DFT results

optB88-vdW//rev-vdW-DF2 gives the H2O* + F* → HF* + OH* step on the (0001) surface of Co (remark: not checked against measurements) a reaction energy (each species adsorbed separately) of 0.24 eV.
rev-vdW-DF2//r2SCAN+rVV10 predicts that the reaction Mo(NMe2)4 → C8H23MoN4* + H* (by C-H scission, on the surface's metal atoms; Mo(NMe2)4 = tetrakis(dimethylamido)molybdenum) on clean TiN(100) surface (1.16 nm² cell) (remark: not checked against measurements; other bonds change too) has a reaction energy (from the separated reactants to the adsorbed products) of -3.09 eV.